Simulation summary

[r²SCAN+rVV10] monolayer ZnPS3 stacked on monolayer InSe: E_bind = 12.4 meV Å⁻², vertical distance between the layers = 3.52 Å, dipole-induced potential step at the interface = -0.0377 eV
[r²SCAN+rVV10] HfNCl on WSi2N4: E_bind = 17.7 meV Å⁻², vertical distance between the layers = 3.24 Å, dipole-induced potential step at the interface = -0.00675 eV
[r²SCAN+rVV10] monolayer Mo0.75W0.25Te2 stacked on monolayer WSeS: E_bind = 17.5 meV Å⁻², vertical distance between the layers = 3.63 Å, dipole-induced potential step at the interface = -0.0891 eV
[r²SCAN+rVV10] monolayer CH stacked on monolayer MoSi2N4: E_bind = 16.9 meV Å⁻², vertical distance between the layers = 2.68 Å, dipole-induced potential step at the interface = 0.0743 eV
[r²SCAN+rVV10] monolayer PtSeTe stacked on monolayer WSeS: E_bind = 16.0 meV Å⁻², vertical distance between the layers = 3.63 Å, dipole-induced potential step at the interface = -0.107 eV
[r²SCAN+rVV10] monolayer TeO2 stacked on monolayer ZrSe2: E_bind = 14.3 meV Å⁻², vertical distance between the layers = 3.09 Å, dipole-induced potential step at the interface = -0.0948 eV
[r²SCAN+rVV10] monolayer WTe2 stacked on monolayer PtS2: E_bind = 16.3 meV Å⁻², vertical distance between the layers = 3.60 Å, dipole-induced potential step at the interface = -0.209 eV
[r²SCAN+rVV10] monolayer Mo0.25W0.75Te2 stacked on monolayer HfSeS (remark: unreliable, as it has next to no gap): E_bind = 15.5 meV Å⁻², vertical distance between the layers = 3.60 Å, dipole-induced potential step at the interface = -0.124 eV